Relaxed structures from a DFT study of these cases:
- the reaction Zr(acnac)* + F* + Hacnac(g) → Zr(acnac)2* + HF(g) (acnac = 4-iminopent-2-en-2-olate) at the added Zr atom (originally bonded to 6 F) on β-ZrF4(100) with one added ZrF4 unit
- the reaction Zr(acnac)2* + 2 F* → ZrF2(acnac)2(g) (acnac = 4-iminopent-2-en-2-olate) at the added Zr atom (originally bonded to 6 F) on β-ZrF4(100) with one added ZrF4 unit
- the reaction Zr* + 4 F* → ZrF4(g) at the added Zr atom (originally bonded to 6 F) on β-ZrF4(100) with one added ZrF4 unit
- the reaction Zr* + 4 F* + 2 Hacnac(g) → ZrF2(acnac)2(g) + 2 HF(g) (acnac = 4-iminopent-2-en-2-olate) at the added Zr atom (originally bonded to 6 F) on β-ZrF4(100) with one added ZrF4 unit
- the etch reaction ZrF4(s) + 2 Hacnac(g) → ZrF2(acnac)2(g) + 2 HF(g) (acnac = 4-iminopent-2-en-2-olate) of bulk ZrF4 (C2/c)
- the added Zr atom (originally bonded to 6 F) carrying 1 acnac (the surface has 1 F fewer; acnac = 4-iminopent-2-en-2-olate) on β-ZrF4(100) with one added ZrF4 unit
- the added Zr atom (originally bonded to 6 F) carrying 2 acnac (the surface has 2 F fewer; acnac = 4-iminopent-2-en-2-olate) on β-ZrF4(100) with one added ZrF4 unit

They can include metastable forms and reference structures, such as a clean host or a free molecule. Learned potentials proposed many of the starting structures, and made any amorphous part.

A slab (C10F130H16N2O2Zr33), relaxed in r2SCAN+rVV10 with the first 54 atoms held:
193
Lattice="12.5928 0 0 3.1541 12.1914 0 0 0 35" pbc="T T F"
F 8.293 0.229 6.013
F 3.203 1.425 6
F 3.574 6.325 6.014
F 11.076 7.521 6
F 10.513 4.226 6.604
F 6.764 6.041 6.618
F 5.794 10.322 6.604
F 14.638 12.137 6.617
F 1.495 4.386 6.896
F 9.369 10.482 6.896
F 5.878 0.895 7.079
F 13.751 6.991 7.079
F 4.005 3.724 7.285
F 11.879 9.819 7.285
Zr 4.113 1.719 7.613
Zr 2.83 5.574 7.57
Zr 11.987 7.815 7.613
Zr 10.704 11.67 7.57
F 10.845 2.102 8.087
F 6.126 8.197 8.088
F 8.74 5.354 8.188
F 4.021 11.45 8.188
F 11.486 5.972 8.32
F 6.767 12.068 8.32
F 4.787 5.819 8.4
F 12.66 11.915 8.4
Zr 11.532 0.152 8.48
Zr 10.416 4.125 8.471
Zr 6.812 6.248 8.48
Zr 5.697 10.221 8.471
F 7.436 0.999 9.049
F 2.662 2.151 9
F 2.717 7.094 9.049
F 10.536 8.247 9.001
F 0.376 1.393 9.327
F 5.309 2.244 9.284
F 8.855 3.015 9.265
F 12.305 3.808 9.312
F 6.688 4.335 9.289
F 8.249 7.488 9.327
F 13.182 8.34 9.285
F 4.135 9.111 9.265
F 7.586 9.904 9.312
F 14.561 10.431 9.289
F 2.225 4.56 9.396
F 10.1 10.656 9.396
F 10.72 0.757 10.428
Zr 7.088 2.545 10.386
Zr 1.327 2.974 10.4
F 10.132 5.055 10.414
F 6.001 6.853 10.428
Zr 2.369 8.641 10.386
Zr 9.201 9.069 10.4
F 5.413 11.15 10.414
F 6.21 0.956 11.437
F 1.821 1.186 11.441
F 14.06 7.049 11.431
F 8.641 1.641 11.491
F 3.087 3.328 11.502
F 8.032 4.047 11.473
F 13.38 4.648 11.518
F 9.702 7.291 11.453
F 3.911 7.735 11.503
F 10.986 9.461 11.462
F 3.309 10.148 11.473
F 8.687 10.746 11.535
F 12.279 2.456 11.563
F 5.629 3.487 11.562
F 7.556 8.559 11.557
F 13.5 9.554 11.559
Zr 4.662 11.49 12.343
F 12.206 0.09 12.386
Zr 10.599 1.462 12.373
F 10.294 3.486 12.395
Zr 9.379 5.384 12.36
F 7.49 6.184 12.362
Zr 5.89 7.56 12.356
F 5.566 9.582 12.384
F 6.662 11.802 12.749
F 5.087 5.696 12.76
F 11.395 5.693 12.757
F 12.958 11.774 12.753
F 4.597 1.791 13.133
F 2.687 5.155 13.106
Zr 13.404 5.977 13.129
Zr 4.314 3.818 13.181
F 12.497 7.889 13.226
Zr 12.158 9.912 13.175
F 10.559 11.296 13.164
Zr 8.678 12.094 13.158
F 2.227 7.327 13.921
F 10.434 8.928 13.869
F 1.511 0.675 13.953
F 6.874 1.3 13.961
F 9.288 1.769 13.995
F 13.098 4.024 13.993
F 9.381 6.725 13.966
F 4.606 7.895 14.006
F 14.15 9.753 14.017
F 8.258 10.174 13.972
F 11.798 1.883 14.074
F 2.695 2.837 14.083
F 6.212 3.661 14.114
F 8.647 4.289 14.063
F 7.08 7.957 14.054
F 3.955 10.432 14.069
F 4.847 0.232 15.116
Zr 0.976 2.325 15.125
F 4.146 4.634 15.104
F 12.766 6.221 15.079
Zr 8.83 8.461 15.083
Zr 3.081 8.798 15.07
F 12.045 10.558 15.122
Zr 7.817 2.694 15.176
F 9.73 10.154 15.98
F 12.755 0.657 16.144
F 13.925 8.235 16.095
F 8.09 0.798 16.164
F 9.584 2.952 16.245
F 1.884 3.925 16.245
F 8.145 6.797 16.16
F 3.532 7.04 16.244
F 10.543 7.725 16.155
F 4.808 9.236 16.243
F 2.571 1.456 16.258
F 6.049 2.25 16.278
F 7.461 9.179 16.429
F 12.182 3.059 16.473
F 7.491 4.261 16.536
F 15.2 10.255 16.504
F 11.372 5.38 17.021
Zr 12.363 7.191 16.978
Zr 4.487 1.131 17.052
Zr 3.367 5.129 17.059
F 6.727 11.459 17.142
F 13.238 11.796 17.058
F 5.427 5.439 17.215
Zr 11.147 11.116 17.158
F 4.039 3.168 17.402
F 14.07 6.075 17.442
F 12.191 9.316 17.383
F 9.306 12.167 17.539
Zr 15.097 11.853 17.796
Zr 7.373 5.899 17.897
Zr 5.935 9.697 17.9
Zr 10.731 3.549 17.967
F 6.178 7.627 17.969
F 4.459 11.328 18.065
F 9.236 5.01 18.219
F 11.699 1.552 18.414
F 10.013 9.769 18.429
F 12.033 7.152 18.839
F 8.537 7.422 18.75
F 4.177 1.076 18.927
F 9.399 2.559 18.921
F 3.43 5.277 18.94
F 11.57 11.735 18.936
F 7.489 9.817 19.127
F 11.833 4.104 19.412
F 4.803 9.237 19.373
F 14.647 11.018 19.44
F 6.857 5.195 19.574
Zr 9.251 8.913 20.187
H 11.788 10.034 20.491
H 10.122 11.598 20.454
H 14.234 8.425 20.755
N 11.353 9.168 20.801
N 9.338 11.055 20.808
H 6.358 1.424 20.951
O 9.708 7.14 21.091
H 9.971 4.56 21.299
H 4.655 1.645 21.387
C 12.218 8.388 21.42
C 8.458 11.798 21.425
H 13.721 9.931 21.508
C 5.556 1.073 21.601
C 13.636 8.848 21.569
O 7.813 9.009 21.622
C 10.666 6.52 21.701
C 11.892 7.107 21.908
H 5.164 8.873 21.878
C 7.264 11.264 21.981
C 10.342 5.136 22.149
C 6.988 9.922 22.056
H 12.667 6.535 22.396
H 6.555 11.957 22.41
H 14.066 8.493 22.505
H 5.837 1.269 22.64
H 11.205 4.634 22.578
C 5.729 9.394 22.655
H 9.533 5.176 22.883
H 5.114 10.189 23.073
H 5.969 8.663 23.429

A slab (C10F130H16N2O2Zr33), relaxed in r2SCAN+rVV10 with the first 54 atoms held:
193
Lattice="12.5928 0 0 3.1541 12.1914 0 0 0 35" pbc="T T F"
F 8.293 0.229 6.013
F 3.203 1.425 6
F 3.574 6.325 6.014
F 11.076 7.521 6
F 10.513 4.226 6.604
F 6.764 6.041 6.618
F 5.794 10.322 6.604
F 14.638 12.137 6.617
F 1.495 4.386 6.896
F 9.369 10.482 6.896
F 5.878 0.895 7.079
F 13.751 6.991 7.079
F 4.005 3.724 7.285
F 11.879 9.819 7.285
Zr 4.113 1.719 7.613
Zr 2.83 5.574 7.57
Zr 11.987 7.815 7.613
Zr 10.704 11.67 7.57
F 10.845 2.102 8.087
F 6.126 8.197 8.088
F 8.74 5.354 8.188
F 4.021 11.45 8.188
F 11.486 5.972 8.32
F 6.767 12.068 8.32
F 4.787 5.819 8.4
F 12.66 11.915 8.4
Zr 11.532 0.152 8.48
Zr 10.416 4.125 8.471
Zr 6.812 6.248 8.48
Zr 5.697 10.221 8.471
F 7.436 0.999 9.049
F 2.662 2.151 9
F 2.717 7.094 9.049
F 10.536 8.247 9.001
F 0.376 1.393 9.327
F 5.309 2.244 9.284
F 8.855 3.015 9.265
F 12.305 3.808 9.312
F 6.688 4.335 9.289
F 8.249 7.488 9.327
F 13.182 8.34 9.285
F 4.135 9.111 9.265
F 7.586 9.904 9.312
F 14.561 10.431 9.289
F 2.225 4.56 9.396
F 10.1 10.656 9.396
F 10.72 0.757 10.428
Zr 7.088 2.545 10.386
Zr 1.327 2.974 10.4
F 10.132 5.055 10.414
F 6.001 6.853 10.428
Zr 2.369 8.641 10.386
Zr 9.201 9.069 10.4
F 5.413 11.15 10.414
F 6.201 0.957 11.431
F 1.823 1.188 11.443
F 14.058 7.049 11.431
F 8.639 1.639 11.492
F 3.089 3.336 11.499
F 8.033 4.046 11.475
F 13.387 4.643 11.528
F 9.702 7.29 11.452
F 3.912 7.735 11.505
F 10.99 9.461 11.452
F 3.31 10.146 11.477
F 8.686 10.745 11.534
F 12.281 2.453 11.565
F 5.629 3.487 11.563
F 7.557 8.556 11.555
F 13.501 9.557 11.553
Zr 4.663 11.49 12.344
F 12.208 0.089 12.385
Zr 10.6 1.462 12.372
F 10.297 3.485 12.391
Zr 9.381 5.384 12.359
F 7.489 6.182 12.365
Zr 5.891 7.56 12.356
F 5.568 9.582 12.379
F 6.662 11.805 12.747
F 12.959 11.776 12.748
F 5.083 5.698 12.769
F 11.396 5.694 12.755
F 4.591 1.794 13.139
F 2.686 5.157 13.128
Zr 13.402 5.98 13.139
Zr 4.312 3.817 13.183
F 12.493 7.89 13.225
Zr 12.159 9.912 13.164
F 10.558 11.301 13.152
Zr 8.678 12.096 13.154
F 10.426 8.931 13.849
F 6.873 1.313 13.939
F 2.231 7.341 13.901
F 1.508 0.67 13.958
F 9.294 1.774 13.996
F 13.082 4.031 14.007
F 9.388 6.727 13.962
F 4.619 7.898 14.016
F 7.087 7.966 14.044
F 14.152 9.751 14.013
F 8.254 10.18 13.969
F 11.8 1.874 14.079
F 2.671 2.84 14.062
F 6.22 3.669 14.106
F 8.662 4.289 14.069
F 3.97 10.425 14.077
F 4.855 0.239 15.117
Zr 0.974 2.328 15.125
F 4.147 4.583 15.124
F 12.776 6.234 15.091
Zr 8.837 8.466 15.073
Zr 3.083 8.794 15.066
F 12.037 10.558 15.097
Zr 7.816 2.693 15.168
F 9.718 10.145 15.97
F 8.063 0.797 16.127
F 8.13 6.795 16.125
F 13.954 8.217 16.107
F 0.201 0.665 16.172
F 2.597 1.478 16.244
F 3.524 7 16.212
F 10.556 7.726 16.152
F 6.039 2.262 16.278
F 9.563 2.929 16.282
F 1.877 3.926 16.259
F 4.779 9.198 16.307
F 7.447 9.172 16.425
F 12.168 3.059 16.47
F 7.484 4.27 16.52
F 15.19 10.274 16.463
Zr 12.371 7.21 17.01
F 13.251 11.826 16.978
Zr 4.494 1.131 17.054
Zr 3.365 5.121 17.07
F 11.399 5.392 17.061
Zr 11.16 11.117 17.138
F 6.691 11.47 17.12
F 5.429 5.455 17.2
F 12.249 9.344 17.343
F 4.039 3.163 17.453
F 14.065 6.08 17.485
F 9.284 12.143 17.513
Zr 15.073 11.844 17.782
Zr 7.375 5.91 17.863
Zr 5.963 9.708 17.911
Zr 10.734 3.556 17.981
F 6.169 7.637 18.015
F 4.427 11.263 18.071
F 9.235 5.022 18.189
F 11.657 1.539 18.41
F 10.101 9.741 18.409
F 8.563 7.442 18.663
F 11.575 11.866 18.833
F 4.206 1.026 18.942
F 3.465 5.305 18.946
F 11.968 7.253 18.861
F 9.405 2.621 19.002
F 7.602 9.899 19.058
F 11.874 4.079 19.403
F 14.614 10.969 19.399
F 6.886 5.185 19.546
F 5.043 9.346 19.553
Zr 9.272 8.899 20.153
H 8.392 11.559 20.472
H 7.38 1.572 20.557
N 9.19 11.032 20.817
H 9.124 4.258 20.972
H 5.695 1.379 21.078
O 9.501 7.051 21.065
O 11.053 9.177 21.055
H 13.677 9.248 21.106
C 6.727 1.122 21.311
C 10.11 11.833 21.304
N 7.493 8.726 21.425
H 6.847 9.507 21.363
C 11.802 10.09 21.6
C 8.833 6.196 21.753
H 4.87 7.877 21.828
C 11.364 11.375 21.778
C 9.425 4.83 21.856
H 10.512 4.886 21.855
C 13.164 9.631 21.99
C 6.963 7.73 22.12
H 12.047 12.104 22.189
H 7.005 1.551 22.275
C 7.61 6.505 22.325
H 13.754 10.434 22.425
H 9.064 4.299 22.736
C 5.577 7.916 22.661
H 13.079 8.804 22.699
H 7.095 5.739 22.886
H 5.473 8.895 23.131
H 5.313 7.142 23.379

A slab (C10F130H16N2O2Zr33), relaxed in r2SCAN+rVV10 with the first 54 atoms held:
193
Lattice="12.5928 0 0 3.1541 12.1914 0 0 0 35" pbc="T T F"
F 8.293 0.229 6.013
F 3.203 1.425 6
F 3.574 6.325 6.014
F 11.076 7.521 6
F 10.513 4.226 6.604
F 6.764 6.041 6.618
F 5.794 10.322 6.604
F 14.638 12.137 6.617
F 1.495 4.386 6.896
F 9.369 10.482 6.896
F 5.878 0.895 7.079
F 13.751 6.991 7.079
F 4.005 3.724 7.285
F 11.879 9.819 7.285
Zr 4.113 1.719 7.613
Zr 2.83 5.574 7.57
Zr 11.987 7.815 7.613
Zr 10.704 11.67 7.57
F 10.845 2.102 8.087
F 6.126 8.197 8.088
F 8.74 5.354 8.188
F 4.021 11.45 8.188
F 11.486 5.972 8.32
F 6.767 12.068 8.32
F 4.787 5.819 8.4
F 12.66 11.915 8.4
Zr 11.532 0.152 8.48
Zr 10.416 4.125 8.471
Zr 6.812 6.248 8.48
Zr 5.697 10.221 8.471
F 7.436 0.999 9.049
F 2.662 2.151 9
F 2.717 7.094 9.049
F 10.536 8.247 9.001
F 0.376 1.393 9.327
F 5.309 2.244 9.284
F 8.855 3.015 9.265
F 12.305 3.808 9.312
F 6.688 4.335 9.289
F 8.249 7.488 9.327
F 13.182 8.34 9.285
F 4.135 9.111 9.265
F 7.586 9.904 9.312
F 14.561 10.431 9.289
F 2.225 4.56 9.396
F 10.1 10.656 9.396
F 10.72 0.757 10.428
Zr 7.088 2.545 10.386
Zr 1.327 2.974 10.4
F 10.132 5.055 10.414
F 6.001 6.853 10.428
Zr 2.369 8.641 10.386
Zr 9.201 9.069 10.4
F 5.413 11.15 10.414
F 14.091 7.042 11.432
F 9.703 7.287 11.432
F 6.187 0.99 11.469
F 1.841 1.197 11.459
F 8.637 1.626 11.485
F 3.108 3.366 11.481
F 5.613 3.494 11.545
F 8.032 4.03 11.473
F 3.93 7.748 11.511
F 10.985 9.411 11.456
F 3.319 10.147 11.471
F 8.65 10.752 11.515
F 12.285 2.458 11.561
F 13.424 4.624 11.587
F 7.552 8.556 11.551
F 13.516 9.585 11.562
Zr 9.384 5.388 12.332
F 7.488 6.171 12.329
F 12.227 0.103 12.359
Zr 10.607 1.468 12.358
F 10.293 3.481 12.364
Zr 5.893 7.56 12.371
F 5.583 9.598 12.415
Zr 4.669 11.484 12.351
F 13.003 11.784 12.743
F 5.085 5.698 12.817
F 11.394 5.67 12.769
F 6.674 11.809 12.785
F 10.583 11.306 12.959
F 12.453 7.888 13.099
Zr 12.166 9.931 13.136
F 4.633 1.794 13.239
Zr 4.301 3.806 13.166
F 2.686 5.188 13.236
Zr 13.389 6.012 13.194
Zr 8.696 12.075 13.168
F 2.573 2.805 13.921
F 9.397 6.777 13.901
F 2.21 7.446 13.868
F 1.485 0.605 13.995
F 9.298 1.794 13.975
F 6.297 3.628 14.011
F 8.685 4.351 14.041
F 4.637 7.942 14.043
F 7.122 7.928 14.025
F 10.567 9.015 14.039
F 8.395 10.147 13.982
F 6.925 1.183 14.075
F 11.807 1.873 14.077
F 13.043 4.094 14.104
F 3.869 10.399 14.063
F 13.973 9.74 14.175
F 11.913 10.993 15.014
Zr 0.976 2.32 15.115
Zr 7.847 2.749 15.138
F 4.189 4.378 15.135
F 12.769 6.391 15.124
Zr 8.878 8.38 15.115
Zr 3.078 8.789 15.135
F 4.891 0.156 15.151
F 9.648 3.138 16.142
F 3.564 6.881 16.064
F 10.515 7.561 16.082
F 0.227 0.708 16.25
F 2.673 1.425 16.171
F 6.036 2.281 16.218
F 1.936 3.791 16.238
F 8.105 6.779 16.212
F 9.681 10.031 16.203
F 8.262 1.011 16.31
F 14.12 8.195 16.293
F 7.337 9.14 16.267
F 15.08 10.437 16.411
F 12.179 3.097 16.489
F 7.463 4.258 16.485
F 4.665 9.175 16.485
F 12.124 9.368 16.863
Zr 11.177 11.206 16.945
Zr 4.53 1.163 17.039
Zr 3.356 5.091 17.05
F 5.413 5.462 17.13
Zr 12.392 7.289 17.208
F 6.811 11.46 17.201
F 14.073 5.907 17.34
F 11.518 5.438 17.383
F 6.278 0.043 17.458
F 4.045 3.144 17.509
F 13.11 11.741 17.602
Zr 7.31 5.815 17.925
Zr 6.129 9.679 17.939
Zr 15.17 11.833 17.874
Zr 10.72 3.513 17.967
F 6.13 7.616 18.062
F 4.497 11.206 18.05
F 9.192 4.913 18.197
F 11.744 1.545 18.436
F 10.817 7.776 18.549
F 9.348 2.388 18.721
F 8.023 9.675 18.738
F 10.777 10.421 18.696
F 13.299 7.807 18.8
F 4.362 1.028 18.933
F 3.489 5.354 18.915
F 8.372 7.176 18.951
F 6.73 4.803 19.419
F 11.607 3.984 19.592
F 14.936 11.105 19.601
F 5.531 9.602 19.737
Zr 9.601 8.726 20.053
H 7.171 1.528 20.716
H 8.411 11.162 20.828
H 10.978 6.438 20.926
N 9.347 10.775 20.904
O 11.366 9.059 21.027
H 13.955 9.145 21.021
N 10.032 6.786 21.056
H 9.288 3.838 21.335
O 7.985 8.478 21.287
C 10.233 11.669 21.27
H 5.597 1.044 21.356
H 5.325 7.967 21.401
C 12.089 10.063 21.418
C 6.671 0.907 21.465
C 11.594 11.344 21.495
C 9.246 5.932 21.66
C 7.344 7.483 21.827
C 13.477 9.704 21.827
H 12.258 12.136 21.814
H 10.822 4.482 21.92
C 9.742 4.564 22.017
C 7.906 6.243 21.996
H 14.074 10.578 22.072
C 5.953 7.783 22.275
H 6.99 1.269 22.444
H 7.31 5.469 22.458
H 13.423 9.04 22.694
H 5.533 6.966 22.857
H 5.948 8.703 22.862
H 9.435 4.296 23.029

A slab (C10F130H16N2O2Zr33), relaxed in r2SCAN+rVV10 with the first 54 atoms held:
193
Lattice="12.5928 0 0 3.1541 12.1914 0 0 0 35" pbc="T T F"
F 8.293 0.229 6.013
F 3.203 1.425 6
F 3.574 6.325 6.014
F 11.076 7.521 6
F 10.513 4.226 6.604
F 6.764 6.041 6.618
F 5.794 10.322 6.604
F 14.638 12.137 6.617
F 1.495 4.386 6.896
F 9.369 10.482 6.896
F 5.878 0.895 7.079
F 13.751 6.991 7.079
F 4.005 3.724 7.285
F 11.879 9.819 7.285
Zr 4.113 1.719 7.613
Zr 2.83 5.574 7.57
Zr 11.987 7.815 7.613
Zr 10.704 11.67 7.57
F 10.845 2.102 8.087
F 6.126 8.197 8.088
F 8.74 5.354 8.188
F 4.021 11.45 8.188
F 11.486 5.972 8.32
F 6.767 12.068 8.32
F 4.787 5.819 8.4
F 12.66 11.915 8.4
Zr 11.532 0.152 8.48
Zr 10.416 4.125 8.471
Zr 6.812 6.248 8.48
Zr 5.697 10.221 8.471
F 7.436 0.999 9.049
F 2.662 2.151 9
F 2.717 7.094 9.049
F 10.536 8.247 9.001
F 0.376 1.393 9.327
F 5.309 2.244 9.284
F 8.855 3.015 9.265
F 12.305 3.808 9.312
F 6.688 4.335 9.289
F 8.249 7.488 9.327
F 13.182 8.34 9.285
F 4.135 9.111 9.265
F 7.586 9.904 9.312
F 14.561 10.431 9.289
F 2.225 4.56 9.396
F 10.1 10.656 9.396
F 10.72 0.757 10.428
Zr 7.088 2.545 10.386
Zr 1.327 2.974 10.4
F 10.132 5.055 10.414
F 6.001 6.853 10.428
Zr 2.369 8.641 10.386
Zr 9.201 9.069 10.4
F 5.413 11.15 10.414
F 6.193 0.97 11.446
F 11.002 9.446 11.439
F 1.839 1.189 11.455
F 8.639 1.63 11.482
F 3.101 3.347 11.478
F 5.618 3.493 11.546
F 8.036 4.037 11.464
F 14.07 7.066 11.456
F 9.712 7.302 11.451
F 3.926 7.743 11.514
F 3.316 10.141 11.478
F 8.677 10.735 11.545
F 12.291 2.451 11.567
F 13.402 4.635 11.557
F 7.556 8.556 11.557
F 13.506 9.582 11.553
Zr 9.386 5.395 12.33
F 7.491 6.177 12.325
Zr 4.668 11.478 12.35
F 12.225 0.092 12.361
Zr 10.609 1.468 12.358
F 10.307 3.489 12.364
Zr 5.896 7.558 12.378
F 5.581 9.585 12.406
F 5.08 5.701 12.792
F 11.39 5.696 12.761
F 6.674 11.792 12.776
F 12.996 11.785 12.76
Zr 12.17 9.924 13.138
F 10.591 11.332 13.051
F 4.606 1.792 13.177
Zr 4.29 3.812 13.157
F 2.675 5.169 13.159
Zr 13.385 5.991 13.195
F 12.471 7.9 13.203
Zr 8.689 12.088 13.165
F 2.22 7.379 13.925
F 10.453 9.011 13.884
F 1.502 0.622 13.975
F 6.888 1.266 14.002
F 9.289 1.806 13.954
F 2.619 2.807 13.984
F 6.23 3.66 14.035
F 13.055 4.024 14.038
F 8.654 4.334 13.993
F 9.372 6.733 13.961
F 8.366 10.204 14.048
F 11.795 1.844 14.083
F 4.631 7.921 14.054
F 7.142 7.916 14.051
F 14.085 9.751 14.082
F 3.928 10.4 14.085
Zr 0.975 2.3 15.111
Zr 7.828 2.764 15.099
F 4.122 4.5 15.106
F 12.785 6.249 15.119
Zr 8.906 8.415 15.122
Zr 3.067 8.794 15.13
F 11.997 10.746 15.068
F 4.888 0.221 15.151
F 10.71 7.665 15.929
F 9.593 3.145 16.131
F 0.236 0.675 16.209
F 8.22 0.973 16.167
F 2.664 1.397 16.208
F 3.505 6.987 16.188
F 13.926 8.245 16.2
F 7.356 9.203 16.227
F 6.083 2.309 16.271
F 1.887 3.786 16.259
F 7.448 4.386 16.331
F 9.768 9.999 16.288
F 8.321 6.897 16.428
F 4.737 9.197 16.432
F 12.138 3.07 16.465
F 15.159 10.337 16.477
Zr 3.308 5.104 17.039
Zr 11.247 11.277 17.005
Zr 4.543 1.178 17.053
F 5.361 5.448 17.106
Zr 12.336 7.277 17.196
F 13.295 11.918 17.175
F 14.041 5.942 17.321
F 12.094 9.437 17.31
F 6.875 11.454 17.323
F 6.264 0.013 17.447
F 4.031 3.165 17.445
F 11.454 5.436 17.367
Zr 7.259 5.741 17.905
F 6.199 7.562 17.923
Zr 6.139 9.638 17.913
Zr 15.204 11.839 17.867
Zr 10.705 3.467 17.955
F 4.526 11.213 18.101
F 9.14 4.831 18.187
F 11.864 1.552 18.476
F 10.502 7.781 18.45
F 9.381 2.247 18.611
F 7.985 9.404 18.777
F 4.384 1.123 18.946
F 3.441 5.319 18.91
F 13.053 7.568 18.926
F 11.409 11.38 18.901
F 6.649 4.567 19.262
F 8.138 6.863 19.355
F 14.737 11.012 19.504
F 11.497 3.972 19.614
F 5.355 9.344 19.621
Zr 9.469 8.356 20.195
H 10.382 10.954 20.579
H 13.968 8.968 20.707
H 6.553 0.856 20.843
N 9.516 10.473 20.802
O 11.352 8.631 20.94
H 9.06 5.88 21.344
N 9.846 6.522 21.339
C 8.616 11.262 21.339
H 4.907 1.142 21.429
C 5.791 0.519 21.546
O 7.872 8.505 21.506
C 12.295 8.002 21.563
C 13.58 8.742 21.7
C 7.373 10.781 21.809
C 10.903 6.027 21.949
H 5.303 8.278 21.906
C 7.074 9.439 21.916
C 12.112 6.737 22.076
H 11.649 4.046 22.167
H 13.398 9.7 22.194
H 6.667 11.498 22.202
H 9.891 4.162 22.325
H 14.317 8.173 22.261
H 6.17 0.657 22.563
C 10.834 4.657 22.553
H 12.937 6.256 22.581
C 5.823 8.961 22.577
H 5.162 9.784 22.84
H 6.086 8.403 23.479
H 10.95 4.724 23.637

A molecule (C10F2H16N2O2Zr), relaxed in r2SCAN+rVV10:
33
C10F2H16N2O2Zr
Zr -0.086 0.105 -1.379
F 0.082 1.646 -2.544
F -0.408 -1.236 -2.742
O 1.015 1.024 0.15
C 2.187 1.012 0.681
C 2.393 1.974 1.808
C 3.2 0.178 0.253
C 3.063 -0.745 -0.81
C 4.265 -1.583 -1.141
N 1.951 -0.886 -1.492
H 2.204 2.989 1.452
H 1.661 1.772 2.593
H 3.396 1.917 2.223
H 4.155 0.23 0.757
H 5.111 -0.942 -1.396
H 4.563 -2.173 -0.272
H 4.071 -2.257 -1.974
H 2.026 -1.596 -2.213
O -1.003 -1.052 0.109
C -2.101 -1.131 0.776
C -2.178 -2.26 1.755
C -3.148 -0.246 0.614
C -3.13 0.833 -0.301
C -4.351 1.708 -0.341
N -2.11 1.085 -1.085
H -2.047 -3.205 1.225
H -1.354 -2.178 2.466
H -3.123 -2.275 2.295
H -4.034 -0.383 1.218
H -4.505 2.179 0.632
H -4.264 2.486 -1.098
H -5.239 1.109 -0.55
H -2.264 1.9 -1.671

A molecule (C10F2H16N2O2Zr), relaxed in r2SCAN+rVV10:
33
C10F2H16N2O2Zr
Zr -0.342 -0.429 1.671
F 1.097 -0.395 2.97
F -1.681 -1.31 2.754
O -1.143 1.472 1.845
C -1.012 2.676 1.387
C -1.956 3.68 1.966
C -0.079 3.023 0.439
C 0.848 2.115 -0.138
C 1.789 2.68 -1.166
N 0.901 0.851 0.189
H -1.811 4.673 1.547
H -2.983 3.354 1.787
H -1.821 3.718 3.049
H -0.043 4.053 0.111
H 2.38 3.488 -0.731
H 2.465 1.92 -1.555
H 1.225 3.109 -1.997
H 1.622 0.361 -0.331
O -1.333 -1.063 -0.079
C -1.134 -1.818 -1.097
C -2.186 -1.762 -2.159
C -0.032 -2.647 -1.222
C 0.965 -2.784 -0.231
C 2.022 -3.828 -0.459
N 0.983 -2.069 0.871
H -3.151 -2.026 -1.721
H -2.275 -0.737 -2.524
H -1.971 -2.427 -2.992
H 0.048 -3.262 -2.106
H 2.327 -3.857 -1.505
H 2.897 -3.654 0.166
H 1.616 -4.812 -0.213
H 1.768 -2.296 1.472
